Compound, Space group, Method, Result
Ag3NaF4, "Pmmn, No. 59", DFT-r2SCAN, "electron DOS mass m_de 0.57 m₀; conduction-band effective DOS at 300 K 1.1e+19 per cm³; energy separation between the two lowest conduction bands 2.44 eV; effective mass (holes) 2.4 m₀; m*_DOS,h 8.2 m₀; N_V (300 K) 5.9e+20 per cm³"
In2TeSe2, "I41md, No. 109", r2SCAN+rVV10, "electron DOS mass m_de 0.20 m₀; conduction-band effective DOS at 300 K 2.2e+18 per cm³; energy separation between the two lowest conduction bands 0.47 eV; effective mass (holes) 2.0 m₀; m*_DOS,h 2.8 m₀; N_V (300 K) 1.2e+20 per cm³"
PrV2O9I, "Pbcm, No. 57", DFT-r2SCAN, "electron DOS mass m_de 13 m₀; conduction-band effective DOS at 300 K 1.1e+21 per cm³; energy separation between the two lowest conduction bands 0.00 eV; effective mass (holes) 5.4 m₀; m*_DOS,h 5.6 m₀; N_V (300 K) 3.3e+20 per cm³"
VAlCe3S7, "P63, No. 173", DFT-r2SCAN, "electron DOS mass m_de 41 m₀; conduction-band effective DOS at 300 K 6.6e+21 per cm³; energy offset of the next same-spin conduction band 0.00 eV; m*_DOS,h 32 m₀; N_V (300 K) 4.5e+21 per cm³; energy separation to the next valence band of the same spin 0.00 eV"
PuScKCl6, "P-31c, No. 163", r2SCAN+rVV10, "electron DOS mass m_de 14 m₀; conduction-band effective DOS at 300 K 1.3e+21 per cm³; energy offset of the next same-spin conduction band 0.00 eV; separation between the spin-up and spin-down conduction band minima 0.26 eV; effective mass (holes) 34 m₀; m*_DOS,h 18 m₀"
Rb2YAcS4, P2/m, r2SCAN+rVV10, "electron DOS mass m_de 0.96 m₀; conduction-band effective DOS at 300 K 2.4e+19 per cm³; energy separation between the two lowest conduction bands 0.06 eV; effective mass (holes) 1.2 m₀; m*_DOS,h 1.6 m₀; N_V (300 K) 5e+19 per cm³"
LiH4IO6·H2O, "P-1, No. 2", r2SCAN+rVV10, "electron DOS mass m_de 0.80 m₀; conduction-band effective DOS at 300 K 1.8e+19 per cm³; energy separation between the two lowest conduction bands 0.91 eV; effective mass (holes) 3.9 m₀; m*_DOS,h 4.7 m₀; N_V (300 K) 2.6e+20 per cm³"
Al2SeS2, "I41md, No. 109", r2SCAN+rVV10, "electron DOS mass m_de 0.39 m₀; conduction-band effective DOS at 300 K 6e+18 per cm³; energy separation between the two lowest conduction bands 0.80 eV; effective mass (holes) 2.8 m₀; m*_DOS,h 7.7 m₀; N_V (300 K) 5.3e+20 per cm³"
Bi2Ag3K2Fr, "R-3m, No. 166", r2SCAN+rVV10, "electron DOS mass m_de 0.26 m₀; conduction-band effective DOS at 300 K 3.3e+18 per cm³; energy separation between the two lowest conduction bands 0.87 eV; effective mass (holes) 0.55 m₀; m*_DOS,h 3.7 m₀; N_V (300 K) 1.8e+20 per cm³"
Ag2SnGeS4, Ama2, DFT-r2SCAN, "electron DOS mass m_de 1.4 m₀; conduction-band effective DOS at 300 K 4.2e+19 per cm³; energy separation between the two lowest conduction bands 0.23 eV; effective mass (holes) 0.93 m₀; m*_DOS,h 2.2 m₀; N_V (300 K) 8.1e+19 per cm³"
Nb2SrO6, "C2/m, No. 12", DFT-r2SCAN, "electron DOS mass m_de 1.8 m₀; conduction-band effective DOS at 300 K 6e+19 per cm³; energy separation between the two lowest conduction bands 0.46 eV; effective mass (holes) 2.4 m₀; m*_DOS,h 4.3 m₀; N_V (300 K) 2.2e+20 per cm³"
NaFr2SbF6, "Fm-3m, No. 225", DFT-r2SCAN, "electron DOS mass m_de 10 m₀; conduction-band effective DOS at 300 K 8.4e+20 per cm³; energy separation between the two lowest conduction bands 0.00 eV; effective mass (holes) 6.0 m₀; m*_DOS,h 16 m₀; N_V (300 K) 1.7e+21 per cm³"
P2Se2O9, "Cc, No. 9", DFT-r2SCAN, "electron DOS mass m_de 12 m₀; conduction-band effective DOS at 300 K 1.1e+21 per cm³; energy separation between the two lowest conduction bands 0.00 eV; effective mass (holes) 2.0 m₀; m*_DOS,h 1.8 m₀; N_V (300 K) 6.3e+19 per cm³"
SBr3Cl, Pmn21, r2SCAN+rVV10, "electron DOS mass m_de 4.9 m₀; conduction-band effective DOS at 300 K 2.8e+20 per cm³; energy separation between the two lowest conduction bands 0.00 eV; effective mass (holes) 1.0 m₀; m*_DOS,h 3.2 m₀; N_V (300 K) 1.4e+20 per cm³"
K2H2Se, "C2/c, No. 15", DFT-r2SCAN, "electron DOS mass m_de 3.2 m₀; conduction-band effective DOS at 300 K 1.5e+20 per cm³; energy separation between the two lowest conduction bands 0.17 eV; effective mass (holes) 8.7 m₀; m*_DOS,h 14 m₀; N_V (300 K) 1.3e+21 per cm³"
C2H6FeO6, P21/c, r2SCAN+U+rVV10, "electron DOS mass m_de 8.6 m₀; conduction-band effective DOS at 300 K 6.3e+20 per cm³; energy offset of the next same-spin conduction band 0.11 eV; m*_DOS,h 26 m₀; N_V (300 K) 3.2e+21 per cm³; energy separation to the next valence band of the same spin 0.12 eV"